Compound  Space group  System  Functional  Remark  Substitution energy [eV]
B2 MnZn  -  gallium on the zinc site, 1 in 16  GGA-PBE  -  -0.15
In4AlSb5  Cm  germanium on the indium site (site 1 of 4), 1 in 12  r²SCAN+rVV10  doubtful: it includes the strain energy of another functional's geometry  1.16
LaB5C  P4mm  N substituting for C, 1 in 4  SevenNet-l3i5 (machine-learned potential)  -  0.17
Ta2TiMoC2  P3m1  tungsten on the titanium site, 1 in 4  GGA-PBEsol  -  0.44
In3GaSe3S  P3m1  N substituting for S, under -3% of biaxial strain in the (0001) plane (on the ordered crystal's own axes), 1 in 4  MACE-MPA-0 (machine-learned potential)  doubtful: it includes the strain energy of another functional's geometry  2.34
α-Ta2C  P-3m1  P substituting for C, 1 in 9  GGA-PBE  doubtful: it includes the strain energy of another functional's geometry  1.79
ZnSiO3  C2/m  nitrogen on the oxygen site (next to 2 Si and 1 Zn), 1 in 18  SevenNet-0 (machine-learned potential)  -  4.08
defect chalcopyrite HgGa2S4  I-4  aluminum on the mercury site, 1 in 5  SevenNet-l3i5 (machine-learned potential)  -  -1.87
1T-HfSe2  P-3m1  niobium on the hafnium site, 1 in 9  DFT-LDA  doubtful: it includes the strain energy of another functional's geometry  1.77
NbWSSe3  P3m1  vanadium on the tungsten site, 1 in 4  r²SCAN+D3(BJ)  -  -0.34
face-centered cubic Pa  -  hafnium at a substitutional site, 1 in 27  r²SCAN  -  0.22
Mg2TiGeO6  R3  tantalum on the titanium site, 1 in 4  PET-OMat-S (machine-learned potential)  -  0.66
Li5NCl2  R-3m  Si substituting for N, 1 in 4  r²SCAN  doubtful  3.72
Cu2NF  P-4m2  C substituting for N, 1 in 8  MACE-MPA-0 (machine-learned potential)  -  0.97
HfZrCu2Si4  P4mm  gallium on the silicon site (site 1 of 3), 1 in 16  GGA-PBE  -  0.60
Ag6InSn  P4/mmm  antimony on the tin site, under +3% of biaxial strain in the (001) plane, 1 in 4  GGA-PBEsol  doubtful: it includes the strain energy of another functional's geometry  0.23
Al2PAs  R3m  zinc on the aluminum site (next to 4 As), 1 in 16  PET-OMat-S (machine-learned potential)  -  1.02
Pt3PdGeSi3  Pm  antimony on the silicon site (next to 1 Pd, 5 Pt and 2 Si), 1 in 12  GGA-PBE  doubtful: it includes the strain energy of another functional's geometry  1.27
AlZr  P-6m2  tungsten on the zirconium site, 1 in 18  MACE-MPA-0 (machine-learned potential)  -  1.04
LiAc4HgGe2  R-3m  magnesium on the mercury site, 1 in 4  GGA-PBEsol  -  1.10
WMoS3Se  P3m1  iron on the molybdenum site, 1 in 4  r²SCAN+rVV10  -  3.23
MgMnSeTe  Pm  Cu substituting for Mn, 1 in 8  PET-OMat-S (machine-learned potential)  -  -0.05
GeSi3  Pmc21  gallium on the germanium site, 1 in 8  GGA-PBEsol  -  0.45
TiTaSi4  F222  germanium on the silicon site (14-fold site), 1 in 24  r²SCAN  -  0.44